Relaxed structures from a DFT study of Pt on Al's site at the 1/2⟨110⟩ 60° dislocation in Al (Fm-3m)

They can include metastable forms and reference structures, such as a clean host or a free molecule. Learned potentials proposed many of the starting structures, and made any amorphous part.

The defect in the dipole's cell (Al629Pt), relaxed in PBEsol with the first 423 atoms held:
630
Lattice="43.3893 0 -0.7098 1.2841 27.7781 0.7352 0 0 8.5178" pbc="T T T"
Al 25.912 0.876 -0.267
Al 20.826 1.059 -0.305
Al 42.283 10.453 -0.291
Al 39.009 12.646 -0.262
Al 30.989 0.85 -0.162
Al 27.617 3.15 -0.191
Al 22.583 3.271 -0.233
Al 24.313 5.518 -0.17
Al 40.767 8.048 -0.192
Al 37.442 10.248 -0.186
Al 36.067 0.99 -0.058
Al 32.639 3.179 -0.118
Al 37.671 3.33 -0.068
Al 29.294 5.449 -0.14
Al 34.268 5.519 -0.109
Al 39.254 5.678 -0.104
Al 35.867 7.873 -0.133
Al 41.154 1.187 -0.003
Al 42.734 3.523 -0.03
Al 2.209 8.272 0.344
Al 3.698 10.674 0.251
Al 0.896 5.864 0.652
Al 35.736 26.431 0.666
Al 2.873 1.386 0.794
Al 4.491 3.717 0.83
Al 39.265 24.295 0.781
Al 44.328 24.488 0.819
Al 40.845 26.63 0.753
Al 41.233 19.77 0.943
Al 42.745 22.14 0.854
Al 8.019 1.49 0.991
Al 42.991 15.171 1.014
Al 39.718 17.365 1.043
Al 23.372 0.953 1.127
Al 18.273 1.177 1.109
Al 13.153 1.408 1.09
Al 9.747 3.768 1.118
Al 6.125 5.994 1.135
Al 41.42 12.756 1.096
Al 28.449 0.841 1.194
Al 25.104 3.194 1.203
Al 20.053 3.373 1.179
Al 14.944 3.61 1.175
Al 21.814 5.596 1.242
Al 43.195 8.152 1.166
Al 39.868 10.345 1.187
Al 33.527 0.907 1.316
Al 30.129 3.143 1.265
Al 35.153 3.246 1.332
Al 26.805 5.466 1.262
Al 31.78 5.468 1.298
Al 36.758 5.592 1.316
Al 16.768 5.804 1.251
Al 41.759 5.77 1.322
Al 11.492 6.012 1.274
Al 18.676 8.045 1.302
Al 38.322 7.954 1.264
Al 13.914 8.303 1.338
Al 38.609 1.086 1.392
Al 40.196 3.424 1.367
Al 9.278 8.399 1.398
Al 15.6 10.571 1.396
Al 10.841 10.766 1.463
Al 12.485 13.056 1.479
Al 14.131 15.335 1.505
Al 9.285 15.421 1.545
Al 15.8 17.611 1.541
Al 2.543 26.828 1.519
Al 4.59 8.361 1.597
Al 6.091 10.733 1.584
Al 7.673 13.087 1.55
Al 4.438 15.35 1.617
Al 1.169 17.57 1.647
Al 6.042 17.709 1.586
Al 10.927 17.733 1.557
Al 2.744 19.945 1.594
Al 12.593 20.028 1.586
Al 7.667 20.05 1.58
Al 4.342 22.299 1.57
Al 14.298 22.302 1.631
Al 9.317 22.37 1.6
Al 5.97 24.639 1.578
Al 7.621 26.969 1.622
Al 2.851 12.971 1.67
Al 16.026 24.549 1.694
Al 10.992 24.67 1.651
Al 12.698 26.944 1.728
Al 1.298 10.569 1.763
Al 17.784 26.762 1.766
Al 1.9 3.621 2.147
Al 38.295 26.529 2.14
Al 0.314 1.288 2.159
Al 3.465 5.945 2.217
Al 36.709 24.197 2.152
Al 41.802 24.394 2.223
Al 43.389 26.731 2.198
Al 5.437 1.463 2.298
Al 43.678 19.864 2.326
Al 40.24 22.048 2.268
Al 7.12 3.751 2.441
Al 43.83 12.869 2.449
Al 42.132 17.473 2.403
Al 20.826 1.059 2.534
Al 15.714 1.298 2.523
Al 10.59 1.477 2.476
Al 42.283 10.453 2.548
Al 40.58 15.061 2.495
Al 25.912 0.876 2.572
Al 27.617 3.15 2.649
Al 22.583 3.271 2.606
Al 17.508 3.488 2.596
Al 12.357 3.721 2.583
Al 40.767 8.048 2.648
Al 39.009 12.646 2.577
Al 30.989 0.85 2.677
Al 32.639 3.179 2.722
Al 29.294 5.449 2.7
Al 24.312 5.518 2.669
Al 34.268 5.519 2.73
Al 19.304 5.694 2.663
Al 39.254 5.678 2.736
Al 14.176 5.92 2.684
Al 8.78 6.023 2.666
Al 35.867 7.873 2.706
Al 16.274 8.166 2.736
Al 37.442 10.248 2.653
Al 36.067 0.99 2.781
Al 41.154 1.187 2.837
Al 37.671 3.33 2.771
Al 42.734 3.523 2.809
Al 11.592 8.408 2.785
Al 17.988 10.436 2.791
Al 13.221 10.698 2.846
Al 6.946 8.365 2.88
Al 8.466 10.761 2.934
Al 14.886 12.964 2.875
Al 10.078 13.096 2.929
Al 16.541 15.235 2.907
Al 11.711 15.399 2.942
Al 5.264 13.044 3.023
Al 6.861 15.402 2.995
Al 3.602 17.651 3.031
Al 8.484 17.739 2.988
Al 13.367 17.689 2.969
Al 5.204 20.01 3.003
Al 15.051 19.967 3.008
Al 10.131 20.057 3.002
Al 1.852 22.226 2.984
Al 6.83 22.35 3.002
Al 11.806 22.353 3.037
Al 3.457 24.572 2.968
Al 8.481 24.676 3.034
Al 5.082 26.911 2.983
Al 3.698 10.674 3.091
Al 2.017 15.271 3.087
Al 16.796 22.224 3.058
Al 18.557 24.448 3.121
Al 13.506 24.626 3.097
Al 10.161 26.978 3.105
Al 2.209 8.272 3.184
Al 20.337 26.644 3.191
Al 15.237 26.868 3.173
Al 0.896 5.864 3.491
Al 35.736 26.431 3.505
Al 2.873 1.386 3.633
Al 39.265 24.295 3.62
Al 40.845 26.63 3.592
Al 4.491 3.717 3.669
Al 42.745 22.14 3.694
Al 44.328 24.488 3.658
Al 8.019 1.49 3.83
Al 41.233 19.77 3.782
Al 18.273 1.177 3.948
Al 13.153 1.408 3.929
Al 41.42 12.756 3.935
Al 42.991 15.171 3.853
Al 39.718 17.365 3.882
Al 28.449 0.841 4.033
Al 23.372 0.953 3.966
Al 25.104 3.194 4.042
Al 20.053 3.373 4.018
Al 14.944 3.61 4.014
Al 9.747 3.768 3.958
Al 6.125 5.994 3.974
Al 43.195 8.152 4.005
Al 39.868 10.345 4.027
Al 30.129 3.143 4.105
Al 26.805 5.466 4.102
Al 31.78 5.468 4.137
Al 21.814 5.596 4.082
Al 16.768 5.804 4.09
Al 11.492 6.012 4.114
Al 18.676 8.045 4.142
Al 38.322 7.954 4.104
Al 33.527 0.907 4.155
Al 38.609 1.086 4.231
Al 35.153 3.246 4.171
Al 40.196 3.424 4.206
Al 36.758 5.592 4.155
Al 41.759 5.77 4.161
Al 13.914 8.303 4.177
Al 9.278 8.399 4.238
Al 15.6 10.571 4.235
Al 10.841 10.766 4.302
Al 12.485 13.056 4.318
Al 14.131 15.335 4.344
Al 4.59 8.361 4.436
Al 6.091 10.733 4.423
Al 7.673 13.087 4.389
Al 9.285 15.421 4.384
Al 15.8 17.611 4.38
Al 6.042 17.709 4.425
Al 10.927 17.733 4.397
Al 2.744 19.945 4.433
Al 12.593 20.028 4.425
Al 7.667 20.05 4.419
Al 4.342 22.299 4.409
Al 9.317 22.37 4.44
Al 5.97 24.639 4.417
Al 2.543 26.828 4.358
Al 2.851 12.971 4.509
Al 4.438 15.35 4.456
Al 1.169 17.57 4.487
Al 14.298 22.302 4.47
Al 16.026 24.549 4.533
Al 10.992 24.67 4.49
Al 7.621 26.969 4.461
Al 1.298 10.569 4.602
Al 17.784 26.762 4.605
Al 12.698 26.944 4.567
Al 0.314 1.288 4.998
Al 1.9 3.621 4.986
Al 36.709 24.197 4.991
Al 38.295 26.529 4.98
Al 43.389 26.731 5.037
Al 5.437 1.463 5.137
Al 3.465 5.945 5.056
Al 40.24 22.048 5.107
Al 41.802 24.394 5.062
Al 42.132 17.473 5.243
Al 43.678 19.864 5.165
Al 10.59 1.477 5.316
Al 7.12 3.751 5.281
Al 43.83 12.869 5.289
Al 40.58 15.061 5.334
Al 25.912 0.876 5.411
Al 20.826 1.059 5.374
Al 15.714 1.298 5.362
Al 22.583 3.271 5.445
Al 17.508 3.488 5.436
Al 12.357 3.721 5.422
Al 42.283 10.453 5.387
Al 39.009 12.646 5.417
Al 30.989 0.85 5.516
Al 27.617 3.15 5.488
Al 29.294 5.449 5.539
Al 24.312 5.518 5.508
Al 19.304 5.694 5.502
Al 14.176 5.92 5.523
Al 8.78 6.023 5.506
Al 35.867 7.873 5.545
Al 40.767 8.048 5.487
Al 37.442 10.248 5.493
Al 36.067 0.99 5.62
Al 32.639 3.179 5.561
Al 37.671 3.33 5.61
Al 42.734 3.523 5.648
Al 34.268 5.519 5.57
Al 39.254 5.678 5.575
Al 16.274 8.166 5.576
Al 11.592 8.408 5.624
Al 17.988 10.436 5.63
Al 41.154 1.187 5.676
Al 6.946 8.365 5.72
Al 13.221 10.698 5.685
Al 14.886 12.964 5.714
Al 16.541 15.235 5.746
Al 8.466 10.761 5.773
Al 10.078 13.096 5.768
Al 6.861 15.402 5.835
Al 11.711 15.399 5.781
Al 8.484 17.739 5.827
Al 13.367 17.689 5.809
Al 5.204 20.01 5.842
Al 15.051 19.967 5.847
Al 10.131 20.057 5.841
Al 1.852 22.226 5.823
Al 6.83 22.35 5.841
Al 3.457 24.572 5.807
Al 5.082 26.911 5.823
Al 3.698 10.674 5.93
Al 5.264 13.044 5.863
Al 2.017 15.271 5.926
Al 3.602 17.651 5.871
Al 16.796 22.224 5.897
Al 11.806 22.353 5.877
Al 13.506 24.626 5.936
Al 8.481 24.676 5.873
Al 10.161 26.978 5.945
Al 2.209 8.272 6.023
Al 18.557 24.448 5.96
Al 20.337 26.644 6.031
Al 15.237 26.868 6.012
Al 0.896 5.864 6.33
Al 35.736 26.431 6.344
Al 40.845 26.63 6.432
Al 2.873 1.386 6.472
Al 4.491 3.717 6.508
Al 42.745 22.14 6.533
Al 39.265 24.295 6.459
Al 44.328 24.488 6.497
Al 41.233 19.77 6.622
Al 8.019 1.49 6.669
Al 42.991 15.171 6.692
Al 39.718 17.365 6.722
Al 23.372 0.953 6.806
Al 18.273 1.177 6.787
Al 13.153 1.408 6.769
Al 9.747 3.768 6.797
Al 6.125 5.994 6.814
Al 43.195 8.152 6.845
Al 41.42 12.756 6.775
Al 28.449 0.841 6.873
Al 30.129 3.143 6.944
Al 25.104 3.194 6.882
Al 20.053 3.373 6.858
Al 14.944 3.61 6.853
Al 26.805 5.466 6.941
Al 21.814 5.596 6.921
Al 16.768 5.804 6.929
Al 38.322 7.954 6.943
Al 39.868 10.345 6.866
Al 33.527 0.907 6.995
Al 35.153 3.246 7.01
Al 40.196 3.424 7.046
Al 31.78 5.468 6.976
Al 36.758 5.592 6.995
Al 41.759 5.77 7
Al 11.493 6.012 6.953
Al 18.676 8.045 6.981
Al 13.914 8.303 7.016
Al 38.609 1.086 7.071
Al 9.278 8.399 7.077
Al 15.6 10.571 7.074
Al 10.841 10.766 7.142
Al 7.673 13.087 7.228
Al 12.485 13.056 7.157
Al 14.131 15.335 7.183
Al 9.285 15.421 7.223
Al 15.8 17.611 7.219
Al 10.927 17.733 7.236
Al 4.342 22.299 7.248
Al 2.543 26.828 7.197
Al 4.59 8.361 7.275
Al 6.091 10.733 7.262
Al 2.851 12.971 7.348
Al 4.438 15.35 7.295
Al 1.169 17.57 7.326
Al 6.042 17.709 7.265
Al 2.744 19.945 7.273
Al 12.593 20.028 7.264
Al 7.667 20.05 7.258
Al 14.298 22.302 7.31
Al 9.317 22.37 7.279
Al 5.97 24.639 7.256
Al 10.992 24.67 7.33
Al 7.621 26.969 7.301
Al 1.298 10.569 7.442
Al 16.026 24.549 7.372
Al 17.784 26.762 7.445
Al 12.698 26.944 7.406
Al 0.314 1.288 7.838
Al 1.9 3.621 7.826
Al 36.709 24.197 7.831
Al 38.295 26.529 7.819
Al 3.465 5.945 7.895
Al 40.24 22.048 7.947
Al 41.802 24.394 7.901
Al 43.389 26.731 7.876
Al 5.437 1.463 7.977
Al 43.678 19.864 8.005
Al 7.12 3.751 8.12
Al 43.83 12.869 8.128
Al 42.132 17.473 8.082
Al 15.714 1.298 8.202
Al 10.59 1.477 8.155
Al 40.58 15.061 8.174
Al 17.508 3.488 8.275
Al 12.357 3.721 8.262
Al 19.304 5.694 8.341
Al 8.78 6.023 8.345
Al 14.176 5.92 8.362
Al 16.274 8.166 8.415
Al 11.592 8.408 8.464
Al 17.988 10.436 8.47
Al 13.221 10.698 8.524
Al 6.946 8.365 8.559
Al 8.466 10.761 8.613
Al 14.886 12.964 8.553
Al 10.078 13.096 8.607
Al 16.541 15.235 8.586
Al 11.711 15.399 8.621
Al 13.367 17.689 8.648
Al 3.457 24.572 8.647
Al 5.264 13.044 8.702
Al 6.861 15.402 8.674
Al 3.602 17.651 8.71
Al 8.484 17.739 8.667
Al 5.204 20.01 8.681
Al 15.051 19.967 8.687
Al 10.131 20.057 8.68
Al 1.852 22.226 8.663
Al 16.796 22.224 8.737
Al 6.83 22.35 8.681
Al 11.806 22.353 8.716
Al 8.481 24.676 8.713
Al 5.082 26.911 8.662
Al 2.017 15.271 8.766
Al 18.557 24.448 8.8
Al 13.506 24.626 8.776
Al 10.161 26.978 8.784
Al 20.337 26.644 8.87
Al 15.237 26.868 8.852
Al 34.178 12.466 -0.158
Al 26.019 7.791 -0.127
Al 30.945 7.766 -0.12
Al 21.11 7.942 -0.125
Al 27.685 10.096 -0.1
Al 32.568 10.11 -0.127
Al 22.815 10.215 -0.081
Al 29.325 12.413 -0.087
Al 30.967 14.704 -0.097
Al 24.483 12.485 -0.046
Al 29.307 19.391 0.068
Al 24.693 19.545 0.13
Al 27.134 21.777 0.187
Al 23.67 24.212 0.288
Al 32.479 21.813 0.362
Al 28.86 24.051 0.352
Al 25.459 26.413 0.375
Al 30.59 26.326 0.48
Al 34.119 24.098 0.639
Al 37.715 21.954 0.811
Al 38.17 14.951 1.14
Al 36.392 19.551 1.109
Al 36.595 12.549 1.212
Al 34.904 17.148 1.205
Al 28.479 7.761 1.296
Al 33.407 7.808 1.297
Al 23.561 7.857 1.291
Al 25.25 10.133 1.329
Al 30.126 10.078 1.307
Al 35.008 10.167 1.268
Al 31.756 12.411 1.302
Al 28.532 14.738 1.349
Al 33.354 14.769 1.275
Al 30.105 17.043 1.332
Al 20.394 10.318 1.352
Al 26.906 12.44 1.351
Al 22.072 12.594 1.392
Al 17.279 12.838 1.433
Al 23.748 14.87 1.419
Al 25.434 17.128 1.416
Al 31.634 19.429 1.418
Al 18.941 15.112 1.465
Al 20.631 17.385 1.507
Al 27.021 19.392 1.506
Al 22.342 19.659 1.566
Al 17.504 19.88 1.587
Al 24.43 21.905 1.623
Al 19.306 22.125 1.64
Al 29.831 21.799 1.65
Al 26.26 24.096 1.72
Al 21.103 24.334 1.706
Al 28.022 26.345 1.829
Al 22.896 26.523 1.779
Al 31.492 24.063 1.882
Al 33.173 26.356 2.006
Al 35.147 21.872 2.095
Al 38.801 19.665 2.421
Al 37.308 17.251 2.535
Al 35.758 14.851 2.63
Al 26.017 7.791 2.714
Al 30.943 7.771 2.719
Al 21.11 7.941 2.713
Al 27.685 10.084 2.737
Al 32.568 10.109 2.714
Al 29.329 12.395 2.75
Al 34.174 12.467 2.68
Al 30.924 14.741 2.735
Al 32.506 17.079 2.708
Al 34.007 19.455 2.693
Al 22.813 10.212 2.758
Al 24.482 12.486 2.791
Al 19.672 12.709 2.832
Al 26.124 14.756 2.825
Al 27.77 17.051 2.785
Al 21.334 14.984 2.862
Al 23.023 17.255 2.898
Al 18.225 17.507 2.946
Al 29.317 19.425 2.904
Al 24.711 19.509 2.967
Al 19.94 19.775 3.001
Al 27.102 21.797 3.036
Al 21.842 22.018 3.05
Al 23.67 24.21 3.13
Al 32.495 21.823 3.203
Al 28.858 24.05 3.191
Al 25.461 26.409 3.214
Al 30.591 26.326 3.317
Al 34.121 24.102 3.477
Al 37.712 21.952 3.651
Al 36.392 19.547 3.95
Al 38.17 14.951 3.98
Al 34.903 17.145 4.045
Al 28.48 7.765 4.137
Al 33.407 7.809 4.136
Al 23.559 7.853 4.131
Al 30.127 10.081 4.148
Al 35.009 10.168 4.107
Al 31.753 12.422 4.14
Al 36.594 12.548 4.05
Al 33.341 14.771 4.112
Al 25.247 10.133 4.168
Al 20.392 10.314 4.192
Al 26.907 12.416 4.192
Al 22.072 12.589 4.231
Al 28.527 14.736 4.203
Al 30.115 17.062 4.2
Al 17.281 12.841 4.272
Al 23.723 14.859 4.259
Al 18.944 15.116 4.306
Al 25.41 17.115 4.287
Al 20.634 17.386 4.346
Al 31.653 19.443 4.252
Al 27.021 19.386 4.366
Al 22.348 19.662 4.409
Al 17.505 19.88 4.426
Al 29.829 21.801 4.488
Al 24.425 21.893 4.465
Al 19.306 22.127 4.48
Al 21.103 24.334 4.546
Al 26.256 24.087 4.566
Al 22.896 26.523 4.618
Al 31.497 24.064 4.722
Al 28.019 26.338 4.667
Al 33.173 26.356 4.845
Al 35.146 21.873 4.934
Al 38.801 19.665 5.261
Al 37.308 17.251 5.375
Al 32.568 10.109 5.55
Al 34.174 12.468 5.52
Al 35.758 14.851 5.465
Al 34.011 19.456 5.536
Al 26.018 7.79 5.552
Al 30.942 7.77 5.558
Al 21.11 7.941 5.553
Al 27.685 10.083 5.581
Al 22.813 10.211 5.599
Al 29.33 12.392 5.588
Al 24.481 12.482 5.632
Al 26.122 14.746 5.636
Al 30.923 14.743 5.594
Al 32.51 17.079 5.55
Al 19.672 12.709 5.67
Al 21.335 14.985 5.708
Al 27.765 17.043 5.693
Al 23.018 17.255 5.742
Al 29.323 19.432 5.731
Al 18.224 17.506 5.786
Al 24.716 19.511 5.828
Al 19.939 19.773 5.838
Al 27.107 21.786 5.886
Al 21.84 22.019 5.893
Al 32.495 21.817 6.044
Al 28.863 24.049 6.031
Al 23.669 24.212 5.966
Al 25.46 26.408 6.054
Al 30.592 26.324 6.158
Al 34.121 24.101 6.318
Al 37.714 21.955 6.491
Al 38.17 14.952 6.819
Al 36.397 19.549 6.791
Al 35.008 10.167 6.946
Al 36.595 12.549 6.89
Al 34.907 17.147 6.886
Al 28.479 7.761 6.976
Al 33.407 7.809 6.975
Al 23.562 7.856 6.97
Al 25.251 10.132 7.007
Al 30.125 10.077 6.989
Al 20.394 10.318 7.032
Al 26.906 12.438 7.036
Al 31.755 12.412 6.979
Al 33.353 14.77 6.951
Al 22.073 12.593 7.071
Al 17.279 12.838 7.111
Al 28.535 14.73 7.054
Al 23.746 14.865 7.102
Al 18.941 15.112 7.148
Al 25.415 17.112 7.141
Al 30.11 17.053 7.062
Al 31.637 19.434 7.094
Al 20.631 17.385 7.189
Al 27.032 19.345 7.231
Al 22.34 19.659 7.246
Al 17.503 19.881 7.265
Al 29.829 21.794 7.334
Al 24.424 21.912 7.301
Al 19.305 22.125 7.318
Al 26.263 24.094 7.405
Al 21.103 24.335 7.385
Al 28.022 26.345 7.507
Al 22.896 26.523 7.458
Al 31.492 24.062 7.559
Al 33.171 26.354 7.685
Al 35.139 21.867 7.775
Al 38.804 19.666 8.101
Al 37.311 17.251 8.214
Al 35.759 14.851 8.307
Al 32.496 17.071 8.391
Al 33.996 19.447 8.374
Al 19.672 12.712 8.509
Al 26.143 14.779 8.492
Al 21.348 14.988 8.545
Pt 27.769 16.936 8.459
Al 23.039 17.259 8.58
Al 18.221 17.507 8.626
Al 19.94 19.774 8.679
Al 21.838 22.02 8.729
